Computed values

[r2SCAN+rVV10] SnVF8 [Cmmm] (remark: the magnetic order is undecided): maximum magnetic moment on an individual atom = 0.76 Bohr magnetons, Js = 0.10 T, energy advantage of parallel spin alignment over the best alternative arrangement = 0.0 meV per magnetic atom
[r2SCAN+U] MnFeO2 [P-4m2]: maximum magnetic moment on an individual atom = 4.02 Bohr magnetons, Js = 0.23 T, energy advantage of parallel spin alignment over the best alternative arrangement = -154.7 meV per magnetic atom
[r2SCAN meta-GGA] TlU2O6 [Fm-3m] (remark: the magnetic order is undecided): maximum magnetic moment on an individual atom = 0.90 Bohr magnetons, Js = 0.08 T, energy advantage of parallel spin alignment over the best alternative arrangement = 0.0 meV per magnetic atom
[DFT (PBE)] Ba2PbPtO6 [Fm-3m]: maximum magnetic moment on an individual atom = 0.21 Bohr magnetons, Js = 0.05 T, absolute spin polarisation at the Fermi level = 36 %, energy advantage of parallel spin alignment over the best alternative arrangement = 3 meV per magnetic atom
[r2SCAN meta-GGA] Eu2(SO4)3 [C2]: maximum magnetic moment on an individual atom = 5.97 Bohr magnetons, Js = 0.45 T, energy advantage of parallel spin alignment over the best alternative arrangement = 2 meV per magnetic atom
[PBE0] Ra2LaOsO6 [Fm-3m]: maximum magnetic moment on an individual atom = 1.44 Bohr magnetons, Js = 0.00 T, energy advantage of parallel spin alignment over the best alternative arrangement = -36 meV per magnetic atom
[r2SCAN meta-GGA] KMgMnSb2 [I-4m2]: maximum magnetic moment on an individual atom = 4.22 Bohr magnetons, Js = 0.32 T, absolute spin polarisation at the Fermi level = 100 %, energy advantage of parallel spin alignment over the best alternative arrangement = 57 meV per magnetic atom
[r2SCAN meta-GGA] KEuOs4P4 [P4/mmm]: maximum magnetic moment on an individual atom = 6.78 Bohr magnetons, Js = 0.42 T, absolute spin polarisation at the Fermi level = 23 %, energy advantage of parallel spin alignment over the best alternative arrangement = 1 meV per magnetic atom
[r2SCAN+rVV10] Na2CoO3 [Cmc21]: maximum magnetic moment on an individual atom = 2.80 Bohr magnetons, Js = 0.00 T, energy advantage of parallel spin alignment over the best alternative arrangement = -309.4 meV per magnetic atom
[r2SCAN meta-GGA] Sr2MnTcO6 [Fm-3m]: maximum magnetic moment on an individual atom = 2.32 Bohr magnetons, Js = 0.01 T, absolute spin polarisation at the Fermi level = 39 %, energy advantage of parallel spin alignment over the best alternative arrangement = -246.4 meV per magnetic atom
[r2SCAN+U] Co4U2O9 [P3c1]: maximum magnetic moment on an individual atom = 2.61 Bohr magnetons, Js = 0.00 T, energy advantage of parallel spin alignment over the best alternative arrangement = -12 meV per magnetic atom
[r2SCAN+U] ilmenite-type NiMnO3: maximum magnetic moment on an individual atom = 2.57 Bohr magnetons, Js = 0.25 T, energy advantage of parallel spin alignment over the best alternative arrangement = -62 meV per magnetic atom [observed: ordered moment = 2.2 μB (for Mn, neutron diffraction), saturation magnetisation = 0.126 T (ilmenite, 298 K)]